DFT results

According to r2SCAN+rVV10, antipolar orthorhombic (Pbca) ZrO2 with La on 6.25% of the cation sites and compensating vacancies on 1.56% of the O sites, with the dopants filling adjacent cation planes in turn, normal to the polar phase's c axis (stress-free, Zr30La2O63 cell) has a mean Bader charge of La of 2.11 e, a mean Bader charge of Zr of 2.69 e and a mean Bader charge of O of -1.35 e.